Simulation summary

At the rev-vdW-DF2 level, the reaction Rh(MeCp)(chd)* → Rh(chd)* + (MeCp)* on Rh(111) (chd: 1,3-cyclohexadiene) (remark: this method missed its lab check; the path may rise further; only an estimate, as no saddle converged) shows an activation barrier from the adsorbed reactant of 0.34 eV and an energy of the transition state relative to the gas-phase reactant of -1.01 eV. At the rev-vdW-DF2 level, the formation of Mo(NH$_2$)Br$_3$* and H* from Mo(NH$_3$)Br$_3$* on the Mo/N-terminated β-Mo$_2$N(001) slab (remark: this method missed its lab check; the barrier may be far too high, as the path may not begin at the reactant's lowest pose) shows an activation barrier from the adsorbed reactant of 0.58 eV. At the RPBE//rev-vdW-DF2 level, the reaction Ti(cyclo[CCHCHCHCHCH])* → Ti* + cyclo[CCHCHCHCHCH]* on Si-terminated C49-TiSi2(021) (axes a < c < b) shows an activation barrier from the adsorbed reactant of 2.07 eV. According to optB88-vdW//rev-vdW-DF2, the reaction CH2CNHCH* → CH2CNHC* + H* on Ru(0001) (remark: the same calculation in rev-vdW-DF2 missed its lab check) has an activation barrier from the adsorbed reactant of 0.55 eV.